At the ωB97M-V//r2SCAN+rVV10 level, the reaction N-H* + APTES → N-Si(OEt)2(C3H8N)* + EtOH (APTES = (3-aminopropyl)triethoxysilane) on amorphous Si3N4 with surface densities of 4.3 NH2 and 4.3 NH per nm² (in-plane cell area 1.16 nm²) (remark: r2SCAN+rVV10 missed its lab check on barriers; a higher saddle may lie on the way; crowded by its periodic images; its edge-sharing tetrahedra may be unusually reactive; one patch of a glass that a learned potential made; the slab has a lower form) shows an activation energy E_a referenced to the adsorbed state of 1.57 eV.
According to r2SCAN-D4//ωB97X-D3(BJ), the gas-phase dissociative electron attachment e⁻ + CF3NO → CF3N⁻ + O (parent molecule: trifluoronitrosomethane) (remark: not checked against measurements) has a thermochemical threshold at 0 K of 2.45 eV.
At the ωB97M-V/SMD//B3LYP-D4 level, aqueous-phase Ge–O hydrolysis of Ge(OH)3-OSiH3, a cluster mimicking the oxide on SiGe, with H3O⁺ as the acid (plus 3 explicit H2O, etchant conc. 1 M, proceeding associatively on a path other than the lowest found) (remark: this method missed its lab check; probably too high, as the hydronium must stay beside the bond) shows an overall free-energy barrier ΔG‡ (25 °C, largest climb from the reactants or any earlier minimum) of 65.3 kJ/mol.
At the LAK + Boltzmann transport with a constant mean free path level, TiPdSi (Pnma) (r2SCAN structure, axes b < a < c) (remark: the same calculation in r2SCAN missed its lab check) shows a 295 K Hall concentration (unsigned, from the mean Hall coefficient) of 0.122 ×10²² cm⁻³ and a Hall mobility per nm of mean free path at 295 K of 4.80 cm²/(V s).
According to DFT-r2SCAN, interstitial Na at the intrinsic stacking fault on (111) in GaN (F-43m) (charge +1) (remark: not checked against measurements) has a minimum segregation energy over sites in the planar fault, for the side of the polar fault on which the defect has the lower energy, negative if bound to the fault of -0.843 eV.
At the transition-state theory on rev-vdW-DF2//r2SCAN+rVV10 level, the reaction BuPO3H2 → O2P(OH)Bu* + H* (by O-H scission; BuPO3H2 = butylphosphonic acid) on hydroxylated monoclinic ZrO2(-111), with 4.5 bridging OH per nm² (1.33 nm² cell, gas at 10 Pa) (remark: this method missed its lab check on sticking probabilities; a lower path may exist; includes a rearrangement of the surface; the product can fall back, so it assumes a further step that takes 1 s; the product is barely a minimum) shows a log10 of the net rate per site in s⁻¹ at 150 °C, ignoring competing reactions of -0.1, a log10 of the net rate per site in s⁻¹ at 250 °C, ignoring competing reactions of -0.1, a log10 of the net rate per site in s⁻¹ at 350 °C, ignoring competing reactions of -0.1 and a log10 of the net rate per site in s⁻¹ at 450 °C, ignoring competing reactions of -0.9.
At the ωB97M-V//r2SCAN+rVV10 level, a full inhibitor layer of benzenethiol (bound by PhSH + OH* → C6H5S* + H2O) on amorphous HfO2 with 6.7 OH per nm² (1.19 nm² cell, 4.2 molecules per nm²) (remark: r2SCAN+rVV10 missed its lab check on layers' densities and losses; one patch of a glass that a learned potential made; the full layer is unfavourable at 200 °C and 100 Pa) shows a mean energy of reaction per molecule of -0.09 eV and a reaction energy of re-inserting the least stable molecule into the layer of 0.27 eV.
According to HSE06 ΔSCF on r2SCAN+rVV10 geometries, an F atom (bonded to C; one of 3 alike) of gaseous trifluoroiodomethane (CF3I) (isolated molecule) has a F 1s binding energy (referenced to the vacuum level, calibrated to one measured line) of 694.54 eV and a F 1s binding energy shift relative to F bonded to H in gas-phase HF of 0.22 eV.
At the DFT (LDA) level, Al-doped rutile TiO2 with 2 Al replacing Ti and 1 O vacancy per 8 formula units (SG Cm, 1 SQS cell, unstressed, ideal-rutile axes a ≤ b) (remark: the same calculation in PBEsol on the r2SCAN+rVV10 structure missed its lab check) shows a high-frequency dielectric constant along a of 5.82, a bb component of the electronic dielectric tensor of 5.82 and an ε_∞ (E ∥ c) of 6.39.
According to DFT-PBEsol, B segregant at the N-terminated Ru(0001)/TiN(111) coincidence interface (1.01 nm² of interface per solute atom, surface cell ratio 16:13, relative rotation 13.9°, residual TiN strain 0.3% / 0.3%) (remark: the same calculation in r2SCAN missed its lab check; an idealized interface, with no sites tried inside the TiN) has a Rice-Wang change in work of separation per solute atom, solute on the TiN fracture surface (negative if embrittling) of -2.24 eV.
According to rev-vdW-DF2 with spin-orbit coupling, a 3-layer stack of InSe in AbbA CaaC AccA stacking (stacking written from the bottom layer up, anion sites capitalized) (remark: not checked against measurements) has a change in average atomic-site electrostatic potential from layer 1 to layer 2 (numbered from the bottom up) of 26.2 mV and a change in average atomic-site electrostatic potential from layer 2 to layer 3 (numbered from the bottom up) of -20.2 mV.
According to r2SCAN + spin-orbit coupling + Boltzmann transport with a constant relaxation time, AuZr2 (I4/mmm) (at the r2SCAN equilibrium geometry) (remark: the same calculation in r2SCAN missed its lab check on Hall coefficients for a constant mean free path; the lattice has imaginary phonons at 295 K in one or more functionals) has an ordinary low-field Hall coefficient R_H for B ∥ a at 295 K (negative for electrons) of 6.11 ×10⁻¹⁰ m³/C, a R_H (ordinary, B → 0, B ∥ c, T = 295 K, negative if electron-like) of 1.08 ×10⁻¹⁰ m³/C and a low-field ordinary Hall constant at 295 K, averaged over field directions (positive if hole-like) of 4.43 ×10⁻¹⁰ m³/C.
At the DFT-r2SCAN level, polar orthorhombic HfO2 (space group 29) with cation-site La at 6.25% and compensating O vacancies on 1.56% of the O sublattice (single-domain (111) epitaxial film at -1% in-plane biaxial strain, single Hf30La2O63 SQS, 1 ∥ long axis, 3 ∥ polarization defined relative to the fluorite phase) (remark: not checked against measurements) shows a second-order elastic constant C44 of 92 GPa, a second-order elastic constant C55 of 81 GPa and a second-order elastic constant C66 of 118 GPa.
According to ωB97M-V//ωB97X-D3(BJ), dissociative electron capture by gaseous ScCl3 to give ScCl2⁻ and atomic chlorine (remark: not checked against measurements) has a thermochemical threshold at 0 K of 3.53 eV.
At the CCSD(T)//ωB97X-D3(BJ) level, the gas-phase reaction e + Te(CF3) → Te⁺ + CF3 + 2e (remark: not checked against measurements) shows a thermochemical threshold at 0 K of 10.96 eV.
According to r2SCAN+rVV10, a Si atom (in Cl2Si2; bonded to Cl and Si, and to 2 Si and 2 Ti of the surface; one of 2 alike) of reacted Si2Cl6 (split into Cl2Si2 (on Si and Ti), 3 × Cl (on Ti) and Cl (on Si and Ti)) on bare (001) surface of C54-TiSi2 (0.64 nm⁻² coverage) (remark: the thin slab distorts; the surface is metastable, as it has a lower form; other products may be lower) has a z − z(top heavy atom of the adsorbate-free surface) of 1.7 angstrom.
At the scalar-relativistic CCSD(T) level, an isolated neutral He–B atom pair (lowest electronic state found, unrestricted calculation) (remark: unlike r2SCAN's) shows a number of excess majority-spin electrons at a distance of 0.3 Å of 1, a number of excess majority-spin electrons at a distance of 0.35 Å of 1, a number of excess majority-spin electrons at a distance of 0.4 Å of 1, a number of excess majority-spin electrons at a distance of 0.8 Å of 1 and a number of excess majority-spin electrons at a distance of 0.9 Å of 1.
According to ωB97M-V/C-PCM//B3LYP-D4, the aqueous cleavage of the Ga-P bond of Ga(OH)2(H2O)-PH2 (a cluster model of GaP) by OH⁻ (2 further explicit waters, etchant at 1 mol/L, hydrolysis) (remark: this method missed its lab check; the metal has fewer neighbors than in many solids, so may react far more easily than its film; the metal may hold too few waters; ωB97M-V's barriers on metals are below measured ones) has an overall free-energy barrier ΔG‡ (25 °C, largest climb from the reactants or any earlier minimum) of 97.3 kJ/mol and a log10 of the Eyring rate constant per bond (s⁻¹) at 25 °C and 1 M etchant of -4.3.
According to rev-vdW-DF2, atomic H adsorbed on Al-terminated θ-CuAl2(001) precovered with 8.2 CH3 per nm² (slab cell with a surface area of 1.46 nm²) has a shortest H-Al distance (adsorbate H, surface Al) of 1.72 angstrom.
At the ωB97M-V/SMD//B3LYP-D4 level, the aqueous-phase hydrolysis of the Ga-P linkage by H3O⁺ in the Ga(OH)2(H2O)-PH2 cluster representing GaP (6 additional explicit water molecules, 1 M etchant, hydrolysis) (remark: this method missed its lab check; the metal has fewer neighbors than in many solids, so may react far more easily than its film; the metal may hold too few waters; ωB97M-V's barriers on metals are below measured ones) shows a gas-phase electronic contribution to the activation free energy at 25 °C of 93.4 kJ/mol, a continuum solvation contribution to the Gibbs energy of activation at 25 °C of -11.1 kJ/mol, a zero-point energy contribution to the Gibbs free energy of activation at 25 °C of -12.5 kJ/mol, a thermal enthalpy component of the free energy barrier at 25 °C of -2.3 kJ/mol and a −TΔS contribution to ΔG‡ at 25 °C of 4.3 kJ/mol.
According to ωB97X-D3(BJ), gaseous GeS2 (name: germanium disulfide) has a harmonic normal-mode frequency no. 1 of 4 counted from the lowest of 140 cm-1, a harmonic normal-mode frequency no. 2 of 4 counted from the lowest of 140 cm-1, a harmonic normal-mode frequency no. 3 of 4 counted from the lowest of 515 cm-1 and a harmonic normal-mode frequency no. 4 of 4 counted from the lowest of 693 cm-1.
According to HSE06 ΔSCF on r2SCAN+rVV10 geometries, a C atom (bonded to 3 H and C) of gaseous ethanethiol (EtSH) (free molecule) has a C 1s binding energy (referenced to the vacuum level, calibrated to one measured line) of 290.91 eV and a C 1s core-level shift with respect to C bound to 4 H atoms in gaseous CH4 of 0.07 eV.
At the DFT-r2SCAN level, AgTe3 (Im-3m) (r2SCAN structure) (remark: without dispersion, so weakly bound layers or chains may lie too far apart; the lattice has imaginary phonons at 295 K in one or more functionals) shows an average carrier speed at the Fermi level of 10.8 ×10⁵ m/s.
At the B3LYP-D4/C-PCM level, the intermediate in the aqueous oxidation of the Si-Si bond of Si(AsH2)(SiH3)(OH)-SiH3 (a cluster model of silicon with arsenic) by peracetic acid (3 further explicit waters, etchant at 1 mol/L, multistep oxidation; at this point: adduct) shows a Si(central)–Si(leaving) bond length of 2.368 angstrom.
At the rev-vdW-DF2 level, dmap adsorbed on Al/Ni-terminated NiAl(110) (dmap: 1-dimethylamino-2-propoxide) shows a q_ads (Bader) of -0.96 e, an adsorbate-induced work function change, one adsorbate per 0.94 nm² of -1.66 eV and a highest harmonic vibrational frequency of the adsorbate of 3021 cm-1.
According to B2GP-PLYP-D3(BJ)//ωB97X-D3(BJ), the gas-phase dissociative ionization e⁻ + BCl(NEt2) → BCl⁺ + NEt2 + 2 e⁻ (remark: not checked against measurements) has a thermochemical threshold at 0 K of 13.50 eV.
At the HSE06 on r2SCAN+rVV10 geometries level, a freestanding (110)-oriented rutile TiO2 (P42/mnm) film 4 cation layers thick (2×1 supercell, 1 H2O adsorbed on each surface per 38 Å² cell) (remark: not checked against measurements; sensitive to the arrangement of H; the k-mesh can miss a band edge) shows a mean ionization potential (IP) of the top and bottom surfaces of 7.33 eV, a χ (mean of both faces) of 3.67 eV and a computed band-gap energy (counting any surface states) of 3.6 eV.
At the ωB97X-D3(BJ) level, the reactant complex of the gas-phase reaction HfCl4 + Si(NH2)3 → HfCl3 + SiCl(NH2)3 (doublet; second reactant: a molecular model of a K centre, which is a threefold Si with an unpaired electron; surface modeled: silicon nitride) shows a ΔS with respect to the free reactants at 298 K and 1 bar of -181.4 J/(mol K), a length of the shorter additional bond between the reactants (Hf-N) of 2.38 angstrom, a bond order (Mayer) of the shorter extra hafnium–nitrogen bond joining the two reactants of 0.42, a r(Hf-N) for the longer additional inter-reactant bond of 2.39 angstrom, a MBO(Hf–N) for the longer additional inter-reactant bond of 0.41 and a sum of Hirshfeld charges on the atoms of the first reactant of -0.41 e.
According to DFT-r2SCAN, Ir at an interstitial site in alpha-Al2O3 (net spin moment: 0 μB for charge -1, 1 μB for charge -2) (remark: the same atoms are lower as another defect; this method missed its lab check) has a (-/2-) defect level above the top of the valence band of 6.25 eV and a (-/2-) defect level below the bottom of the conduction band of 0.90 eV.
At the DFT-HSE06 level, a near-interface O vacancy with 2 N substituted for 2 O beside it, for amorphous HfO2 on amorphous In3GaZn2O8 (0.5 angstroms inside the In3GaZn2O8 (amorphous) from interface 1) (remark: one site in one model) shows a total spin magnetic moment (q = 0) of 0.00 μ_B.
According to DFT-r2SCAN, F on O's site in amorphous In-Ga-Zn oxide (In:Ga:Zn = 5:1:3) (charge -1, as a fluoride ion, with two electrons trapped near it, with F bonded to Ga at 1.88 Å, Zn at 2.01 Å, In at 2.41 Å) (remark: a learned potential made the glass; in a larger cell the conduction band may take its electrons) has an ω_max of the defect (harmonic, host fixed) of 483 cm-1 and a Bader effective charge of that F of -0.81 e.
According to scalar-relativistic PBE0, an isolated neutral C–Ti atom pair (lowest state found, classical two-body scattering using the repulsive portion of V(R), COM collision energy) (remark: not checked against measurements) has a cross section for momentum transfer at an energy of 100 eV of 1.88 Å², a cross section for momentum transfer at an energy of 300 eV of 1.09 Å², a cross section for momentum transfer at an energy of 1000 eV of 0.474 Å² and a cross section for momentum transfer at an energy of 3000 eV of 0.188 Å².